Calculated properties

[RPBE//r2SCAN+rVV10] Si(111) capped by a monolayer of H, one on each topmost Si, etch step (*Si)SiF3 + HCl(g) → *SiH + SiClF3(g) (HCl breaking the last Si-Si back bond; once the site has reacted with 2 HF), in-plane supercell area: 1.15 nm2 (remark: not checked against measurements; a better way to the gas may need less; other bonds change too; the product probably lies well above its usual form): desorption energy of the volatile product = -0.14 eV
[ωB97M-V/SMD//B3LYP-D4] first intermediate formed when HF2⁻ cleaves the Si-N bond of SiF3-NHSiH3 (a silicon nitride model cluster) in water, no further explicit waters, etchant at 1 mol/L, associative path; at this point: adduct: WBI(Si–N_leaving) = 0.79, IAO-derived charge of the silicon center = 2.00 e, charge of the departing N atom in the intrinsic atomic orbital basis = -1.20 e
[optB88-vdW//rev-vdW-DF2] atomic phosphorus overlayer on the rhodium (111) surface, periodic surface cell of 1.01 square nanometres: mean formation energy per adsorbate at 13.9 per nm², against PH3(g) and H2(g) = -1.16 eV, mean formation energy per adsorbate at 15.9 per nm², against PH3(g) and H2(g) = -0.99 eV
[HSE06 + Boltzmann transport with a constant relaxation time] Ni6Si2B (P-62m), crystal structure from r2SCAN (remark: the same calculation in r2SCAN missed its lab check on Hall coefficients for a constant mean free path; so anisotropic that a polycrystal's value can lie far from the mean): 295 K ordinary Hall coeff. (low field, B along a, − for electrons, + for holes) = 1.71 ×10⁻¹⁰ m³/C, initial slope dρ_H/dB of the ordinary Hall resistivity at 295 K for B ∥ c (negative if electron-like) = -1.69 ×10⁻¹⁰ m³/C, orientation-averaged normal Hall coefficient at 295 K (low field, negative for n-type conduction) = 0.577 ×10⁻¹⁰ m³/C
[ωB97X-D3(BJ)] gaseous Co(SiH3)(CO)4⁺, doublet, cation of: tetracarbonyl(silyl)cobalt: max. bond angle C-Co-Si = 173 degrees
[PBEsol] wurtzite ZnO with 33.3% Mg on the cation sublattice, (0001) growth plane, +2% biaxial strain, disorder represented by a single quasi-random Zn32Mg16O48 supercell (remark: the same calculation in r2SCAN+rVV10 missed its lab check): optical dielectric constant normal to the c-axis = 4.14, out-of-plane optical dielectric constant (parallel to c) = 4.21
[RPBE] HF adsorbed on bare IrO2(110), coverage 0.83 per nm², reacted: split into F (on Ir) and H (on O), 1 F-H bond opened (remark: the same calculation in r2SCAN+rVV10 missed its lab check; the thin slab distorts): energy of reactive adsorption from the gas phase, negative for exothermic adsorption = -1.65 eV
[LAK on r2SCAN geometries] amorphous In-Ga-Zn oxide (In:Ga:Zn = 4:2:3), O atom (bonded to 1 In, 1 Ga and 1 Zn; to 2 In, 1 Ga and 1 Zn without the defect; 2.60 Å from the defect) at an O vacancy (charge +2; the missing O was bonded to 1 In, 1 Ga and 1 Zn; nearest metals Zn at 2.2 Å, In at 2.2 Å, Ga at 2.3 Å, Zn at 3.3 Å and In at 3.4 Å) (remark: such values missed their lab check; a learned potential made the glass): nuclear quadrupole coupling constant C_Q of ¹⁷O = 4.53 MHz
[harmonic transition-state theory on optB88-vdW//rev-vdW-DF2] reaction Rh(CH3CH(CH2)CH3)(PF3)2* → Rh(CH3C(CH2)CH3)(PF3)2* + H* on Al/Rh-terminated RhAl(110) (remark: the same calculation in rev-vdW-DF2 missed its lab check on barriers; a bond is so stretched that an adsorbate may be little more than its pieces; further bonds break past the saddle): 300 °C reverse rate constant per site at unit coverages, log10(k/s⁻¹) = 5.3
[RPBE] single Ca vacancy at the Ca-terminated CaSi(010) surface (CrB type), non-reconstructed surface, lowest-γ termination (remark: the same calculation in r2SCAN missed its lab check on pure metals' adatoms; uses lower magnetic states in which it wasn't relaxed): migration barrier parallel to [001] = 1.21 eV, E_f + E_m, diffusion ∥ [001], stoichiometric, 300 °C = 1.93 eV, E_m⊥, migration barrier perpendicular to the [001] direction = 1.49 eV, effective diffusion barrier across [001], formation energy plus migration barrier, stoichiometric crystal at 300 °C = 2.22 eV
[DLPNO-CCSD(T)/CBS//B3LYP-D4 plus ωB97M-V/SMD solvation with no outer waters] the aqueous equilibrium [Si(OH)4] + C6H6O ⇌ [Si(C6H5O)(OH)3] + H2O, ligand, in any protonation state: phenolate (remark: not checked against measurements, and ωB97M-V/SMD's mean absolute error on binding constants is 8.1 log units): log K value for the reaction at 25 °C = -3.5
[RPBE//r2SCAN+rVV10] pristine Pt(111), full inhibitor layer of bis(dimethylamino)dimethylsilane (bound by SiMe2(NMe2)2 → SiC6H17N2* + ½ H2), 1.67 nm² periodic slab, molecular surface concentration 1.2 nm⁻² (remark: r2SCAN+rVV10 missed its lab check on layers' densities and losses; another form might fill its gaps): mean reaction energy per molecule = 1.33 eV, reaction energy for re-adsorption of the most weakly bound molecule = 1.82 eV
[PBEsol] N-doped Pca2₁ HfO2 with N substituting on 3.12% of the anion sublattice and compensating O vacancies on 1.56% of O sites, epitaxial (111) film, +2% in-plane biaxial strain, Hf32O61N2 supercell, single domain, 1 = long axis, 3 = direction of P with fluorite as reference (remark: not checked against measurements): piezoelectric coefficient e33 = -1.15 C m⁻², piezoelectric coefficient e31 = -2.24 C m⁻², piezoelectric coefficient e32 = -1.49 C m⁻², piezoelectric coefficient e15 = -0.40 C m⁻², piezoelectric coefficient e24 = 0.62 C m⁻²
[HSE06 on r2SCAN geometries (VASP)] gallium arsenide (F-43m), As vacancy at the antiphase boundary on (110), slid along the fault plane from the ideal geometry, net charge +1, vs. the equivalent bulk site (remark: not checked against measurements; the reference site may not be converged): site energy at 1.1 Å from the fault center with 1 As and 3 Ga neighbors = -0.978 eV, site energy ΔE for 4-fold Ga coordination, 3.0 Å from the central plane of the planar defect = -0.183 eV
[HSE06 on r2SCAN geometries] a-InGaZnO4 at a low density of 5.53 g/cm³, In atom (neighbours O at 2.06, 2.15, 2.20, 2.22, 2.23 and 2.23 Å; nearest metal Zn at 3.07 Å; 5.24 Å from the defect) at an O vacancy holding one H (charge 0; as H on metal; the missing O was bonded to 2 In and 1 Zn; nearest metals Zn at 1.9 Å, In at 2.2 Å, In at 2.2 Å, In at 3.2 Å and Zn at 3.2 Å) (remark: not checked against measurements; a learned potential made the glass; it may ionize in a larger cell; this method's Ga and In couplings were 30 to 70% too small in two measured radicals; the isotropic part lacks core polarization; this form is never the stable one in HSE06): Fermi contact term for ¹¹⁵In = 52.1 MHz, weakest principal hyperfine coupling to the indium-115 nucleus = 51.2 MHz, second-strongest principal hyperfine coupling to the indium-115 nucleus = 51.7 MHz, principal ¹¹⁵In hyperfine coupling constant of greatest magnitude = 53.4 MHz
[HSE06-D3(BJ)//r2SCAN+rVV10] amorphous SiO2 with 4.1 OH per nm², reaction O-H* + SiH2(NEt2)2 → O-SiH2(NEt2)* + HNEt2 (first ligand exchange), 1.45 nm² cell (remark: not checked against measurements; one patch of a glass that a learned potential made; the by-product is still bonded): reaction energy from separated reactants to adsorbed products, before desorption = -1.22 eV, desorption energy of the gas-phase product = -0.03 eV
[ωB97M-V//ωB97X-D3(BJ)] reaction Si2HCl5(g) → Si(SiCl3)Cl2(g) + H(g), parent molecule: pentachlorodisilane (remark: not checked against measurements): ΔE_diss(0 K) = 3.75 eV
[r2SCAN+rVV10] bare W(110) surface, C atom (bonded to H and 2 C, and to 2 W of the surface) of intact adsorbed hexafluoroacetylacetone (enol), adsorption density 0.88 nm⁻²: interatomic distance between bonded C and H atoms = 1.08 Å, min. C-C bond distance = 1.47 Å, longest C–C bond length = 1.48 Å, distance from C to the nearest surface W atom = 2.42 Å, longest C–W bond length to the surface = 2.57 Å, height h above the top non-H atom of the adsorbate-free slab = 2.1 Å
[HSE06] undercoordinated In with one dangling bond, two bonds to P and one to O near the interface of Al2O3-capped, In-terminated InP(001), 0.5 Å into the InP from interface 1, the upper cation-terminated (001) face of InP against Al2O3, total charge +1, reaction: In-H + H in a bond of the channel → bare In + H2 (remark: one path at one site in one model; the bonds that change differ from those named; an end point may not be fully relaxed; not checked against measurements): ΔE of the initial state vs. lone neutral DB, free H2 and one hole at E_VBM(InP) = -1.64 eV, energy of the transition state measured from the separated neutral dangling bond, H2 gas molecule and hole at the top of the InP valence band = -0.31 eV, FS energy vs. bare neutral DB, H2(g) and a hole at the InP VB edge = -1.50 eV
[r2SCAN] F_O in amorphous In-Ga oxide (In:Ga = 3:1), O site with O–In bonds of 2.06, 2.07 and 2.10 Å before defect formation, ε_F at the CBM, μ = ½E(F2) and ½E(O2) (remark: a learned potential made the glass; not checked against measurements; one site in one model; in a larger cell the conduction band may take its electrons): charged-state formation energy (q = -1) = 0.57 eV
[B2GP-PLYP-D3(BJ)//ωB97X-D3(BJ)] gas-phase ion-pair formation e⁻ + Se(NH2)(NEtMe) → Se(NH2)⁻ + NEtMe⁺ (rearranged) + e⁻ (remark: not checked against measurements): minimum energy thermochemically required for the reaction at 0 K = 5.79 eV
[r2SCAN+rVV10//rev-vdW-DF2] SiH3OC(CH3)(CHC(CH3)(O))* → SiH2OC(CH3)(CHC(CH3)(O))* + H* on Ni/Si-terminated NiSi(111) (remark: not checked against measurements; a lower, chelated state may have been missed): energy of reaction with all species adsorbed separately = -1.50 eV
[HSE06] V_O near the nitrided SiO2/polar-face 4H-SiC interface, in amorphous SiO2, 5.5 Å from interface 1 (nitrided SiO2 on Si-face 4H-SiC(0001)), site bonded to 2 Si (remark: one site in one model; one charge is only metastable; not converged with the cell's size; this method missed its lab check): E_t − E_v (+1/0), 4H-SiC = -0.55 eV, +1/0 transition level below the CBM of 4H-SiC = 3.68 eV, (+1/0) charge transition level above the VBM of amorphous SiO2 = 1.96 eV, depth of the (+1/0) defect level below the conduction band edge of amorphous SiO2 = 5.51 eV
[rev-vdW-DF2] surface-bound Ni atom on Si-terminated NiSi2(111) (remark: this method missed its lab check): formation energy relative to Ni(s) = -0.28 eV